Simulation summary

Q: What does rev-vdW-DF2 give for LiBiOI₂ [P4/nmm, #129]?
A: The density is 6.13 g/cm3 and the E_compound − E_competing phases is 51 meV per atom.

Task: estimate the rev-vdW-DF2 result for ZrPI [R-3m].
Answer: magnetic moment per atom 0.00 μB per atom

Q: What does DFT (r2SCAN) give for LiAl₃CO₃ [Cmc2₁, #36]?
A: The hole effective mass in the heaviest direction is 8.04 mₑ, the energy separation between the highest and second-highest valence bands at the VBM k-point is 0.86 eV, the minimum energy separation to the next conduction band for states near the CBM is 1.48 eV and the minimum energy spacing between the highest and second-highest valence bands near the band edge is 0.27 eV.

Task: estimate the DFT (r2SCAN) result for Li2SrMgSb2 [P3m1] (remark: without LO-TO splitting).
Answer: highest phonon wavenumber at q = 0 (without LO–TO splitting) 370 1/cm

When HfN (Fm-3m) is measured, the density is 13.84 g/cm³ (fcc, theoretical density).
Task: estimate the DFT (r2SCAN) result for rock-salt HfN [Fm-3m].
Answer: density 13.86 g/cm3, E_compound − E_competing phases 38 meV per atom and total density of states (TDOS) at EF 0.30 per eV per atom

Task: estimate the DFT (r2SCAN) result for NiBi2 [Fm-3m].
Answer: ρel-ph (T = 300 K, lowest-resistivity direction) 12.26 uOhm cm, ratio of the resistivity along the least conductive direction to that along the most conductive 1.00, phonon contribution to the resistivity at 77 K (Ziman formula, r2SCAN meta-GGA) 2.58 uOhm cm, r2SCAN phonon-limited TCR at 300 K 0.343 % per K, Drude momentum relaxation time at T = 300 K calculated with r²SCAN 14.0 fs and intraband plasma energy at the r2SCAN level 5.35 eV

Task: estimate the r²SCAN+rVV10 result for BaSrCa₂Sn₂ [P4mm, #99].
Answer: enthalpy of formation -0.79 eV per atom

Q: What does DFT (r2SCAN) give for Tl₃Se₂ [R3̄m, #166]?
A: The theoretical energy band gap is 0.00 eV.